First-principles data

formula  case  functional  remark  Fermi energy relative to the Si VBM at which charge states +1 and 0 are equally stable [eV]
nitrided SiO₂ on Si(001)  Si dangling bond (backed by three Si, a model of the Pb1 centre) near the interface, 0.6 Å into the Si from interface 2  HISS  one site in one model; one charge is only metastable; the same calculation in HSE06 failed its lab check  -0.02